Within r²SCAN, Ba5V3O12F in P63/m (at 300 K) is found to have a 50% thermal conductivity accumulation frequency at 100 nm grain size of 36 cm^-1 and a 90% thermal conductivity accumulation frequency at 100 nm grain size of 150 cm^-1.

Within r²SCAN, delafossite CuGaO2 is found to have an average linear coefficient of thermal expansion (CTE) at 100 K of 2.4 ppm/K, an average linear coefficient of thermal expansion (CTE) at 200 K of 5.2 ppm/K, an average linear coefficient of thermal expansion (CTE) at 300 K of 6.9 ppm/K, an average linear coefficient of thermal expansion (CTE) at 400 K of 7.7 ppm/K, an average linear coefficient of thermal expansion (CTE) at 500 K of 8.2 ppm/K and an average linear coefficient of thermal expansion (CTE) at 700 K of 8.7 ppm/K.

Within r2SCAN with spin–orbit coupling, holes in Bi2Sn3Se6 in R-3m (remark: The undoped crystal's own electrons and holes change the coefficient by 10 μV/K or more up to 10¹⁹ per cm³ at 300 K, up to 10²⁰ at 600 K and up to 10²⁰ at 900 K, and the second set's often at heavier doping and lower temperature too. Those values hang on the overlap, and on giving electrons and holes the same relaxation time. r2SCAN can close a real gap. HSE06 gives these bands a gap of 0.06 eV) is found to have an absolute Seebeck coefficient S(T = 300 K) at doping level N = 1e+18 cm⁻³ of 110 μV/K, an absolute Seebeck coefficient S(T = 300 K) at doping level N = 1e+19 cm⁻³ of 135 μV/K, an absolute Seebeck coefficient S(T = 300 K) at doping level N = 1e+20 cm⁻³ of 137 μV/K and an absolute Seebeck coefficient S(T = 300 K) at doping level N = 1e+21 cm⁻³ of 31 μV/K.

Bi4Mg5Sr in No. 164 was studied in r2SCAN with spin–orbit coupling (remark: The undoped crystal's own electrons and holes change the coefficient by 10 μV/K or more up to 10¹⁹ per cm³ at 300 K, up to 10²⁰ at 600 K and up to 10²⁰ at 900 K, and the second set's often at heavier doping and lower temperature too. Those values, of which some even have their sign reversed, hang on the gap, and on giving electrons and holes the same relaxation time. r2SCAN usually makes a gap too narrow. HSE06 gives these bands no gap), where its intrinsic carrier conc. (T = 300 K) equals 2.8e+18 cm^-3, its intrinsic carrier conc. (T = 600 K) equals 1.8e+19 cm^-3 and its intrinsic carrier conc. (T = 900 K) equals 4.4e+19 cm^-3.